compound  symmetry  case  functional  result
monoclinic Ag<sub>2</sub>CdS<sub>2</sub>Se<sub>2</sub>Si  C2  -1.6% biaxial strain in the (001) plane  DFT-PBEsol  median photon energy hν for optical transitions 4.619 eV; E(ε) − E(0) 2.431 meV/atom; ⟨σ<sub>∥</sub>⟩ (tension positive) -0.980 GPa
orthorhombic BBaF<sub>5</sub>  Pmn2<sub>1</sub>  -  DFT-PBEsol  median photon energy hν for optical transitions 15.81 eV
monoclinic BiInS<sub>3</sub>Sb<sub>2</sub>Te<sub>3</sub>  Pm  -  PBE0  median photon energy hν for optical transitions 3.191 eV
rhombohedral AlBiBr<sub>6</sub>  R-3  -  HSE06+BSE  median photon energy hν for optical transitions 4.957 eV
monoclinic gallium vanadate  P2/c  -  DFT (r2SCAN)  median photon energy hν for optical transitions 4.699 eV
trigonal K<sub>6</sub>OSe<sub>2</sub>  P-3m1  +4.5% shear strain between [1-100] and [0001]  LAK  median photon energy hν for optical transitions 6.156 eV; E(ε) − E(0) 2.483 meV/atom; shear stress 0.609 GPa
monoclinic CdO<sub>4</sub>SiZn  P2/m  -  DFT (r2SCAN)  median photon energy hν for optical transitions 10.40 eV
hexagonal S<sub>2</sub>SeZn<sub>3</sub>  P6<sub>3</sub>mc  at 2 GPa  DFT (r2SCAN)  median photon energy hν for optical transitions 6.637 eV
rhombohedral Cl<sub>6</sub>K<sub>2</sub>NaY  R-3  +1.5% biaxial strain in the (0001) plane  DFT-PBEsol  median photon energy hν for optical transitions 9.170 eV; E(ε) − E(0) 0.837 meV/atom; ⟨σ<sub>∥</sub>⟩ (tension positive) 0.532 GPa
tetragonal CaN<sub>2</sub>Zr  P4/nmm  -  DFT-PBEsol  median photon energy hν for optical transitions 5.186 eV
trigonal Al<sub>3</sub>B<sub>3</sub>N<sub>3</sub>P<sub>2</sub>Sb  P31m  +1.5% biaxial strain in the (0001) plane  DFT-PBEsol  median photon energy hν for optical transitions 5.147 eV; E(ε) − E(0) 6.143 meV/atom; ⟨σ<sub>∥</sub>⟩ (tension positive) 5.511 GPa
tetragonal Ba<sub>2</sub>CdF<sub>2</sub>Se<sub>2</sub>  P-4m2  +2.4% shear strain between [100] and [001]  DFT (r2SCAN)  median photon energy hν for optical transitions 6.061 eV; E(ε) − E(0) 1.414 meV/atom; shear stress 0.751 GPa
tetragonal Al<sub>2</sub>PSb  I-42d  -  TASK  median photon energy hν for optical transitions 5.438 eV
CaBaO2  P4/nmm  -  DFT (r2SCAN)  median photon energy hν for optical transitions 7.717 eV
pyrochlore Lu<sub>2</sub>O<sub>7</sub>Pt<sub>2</sub>  -  -  DFT (r2SCAN)  median photon energy hν for optical transitions 5.772 eV
LiYO2  P4/nmm  -  r²SCAN+D3(BJ)  median photon energy hν for optical transitions 9.422 eV